- Na$_{4}$Br$_{3}$F [#221]: PET-MAD-S 1.6 (machine-learned potential) formation energy from the elements -2.03 eV/atom
- PtTe [R-3m], Sb substituting for Te, 12.5% Sb: PBE+D3(BJ) cell parameter a 3.962 angstrom, lattice parameter c 19.65 angstrom, ⟨d⟩ from the doped site to its 3 NNs 2.609 angstrom, relative variation of the volume per atom -0.200 %
- TaNbN2, (10-10) film, about 10 Å thick: PBEsol WF 4.30 eV
- Ca2Ti2MnO8 [C2/m]: HSE06 max. atomic spin moment m$_{s}$ 2.615 Bohr magnetons
- Ta-Nb-Co compound TaNb$_{2}$Co$_{3}$ [#123]: r²SCAN cell parameter a 3.075 angstrom, lattice parameter c 9.252 angstrom
- calcite (CaCO$_{3}$): PBE formation energy from the elements -2.39 eV/atom; vs experimental value: formation enthalpy = -1206.9 kJ/mol (calcite, 298 K)
- BeCdHg2Zn4Se4Te4 [Fmm2]: PET-OMat-S+D3(BJ) (machine-learned potential) B$_{0}$ 50 GPa
- Li2TaNbO6 [R-3], (11-20) surface, 10.3 Å film: PBEsol average distance from each atom to its closest neighbor 1.889 angstrom, slab thickness between the outermost nuclei 9.748 angstrom, shortest nearest-neighbor distance 1.768 angstrom